{"compound": "Hg1 La2 Pt3 Sn4", "space_group": "P-4m2, No. 115", "method": "r2SCAN", "DOS near EF (about ±0.4 eV) [states/eV per atom]": 0.372}
{"compound": "Cu1 Ni3 Ti2(11-20) slab", "space_group": "P-3m1, No. 164", "system": "4.1 Å film", "method": "optB86b-vdW", "DOS near EF (about ±0.2 eV) [states/eV per atom]": 0.992}
{"compound": "Fe7 Mn1(100) slab", "space_group": "I4/mmm, No. 139", "system": "5.9 Å film", "method": "r2SCAN", "remark": "doubtful", "electron work function [eV]": 4.68}
{"compound": "scheelite-type SrZnF₄(001) slab", "system": "8.7 Å film", "method": "PBEsol", "ionization potential (IP) [eV]": 8.03}
{"compound": "O6 Rh2 Sr1", "space_group": "P-31m, No. 162", "method": "HSE06", "DOS near EF (about ±0.2 eV) [states/eV per atom]": 0.350, "electron spin polarization in an energy window around EF [%]": -100, "maximum site-projected spin moment [μ_B]": 0.876}
{"compound": "CsRb2LaF6", "space_group": "C2/m", "system": "(010) surface, 10.5 Å film", "method": "r2SCAN", "surface formation energy [J/m^2]": 0.24}
{"compound": "half-Heusler ZrRuSb(110) slab", "system": "11.1 Å film", "method": "r2SCAN+SOC", "remark": "doubtful: it includes the strain energy of another functional's geometry", "surface formation energy [J/m^2]": 1.45}
{"compound": "Al1 N5 Sc2 Y2(100) slab", "space_group": "C2/m, No. 12", "system": "4.7 Å film", "method": "HSE06", "electron work function [eV]": 3.30}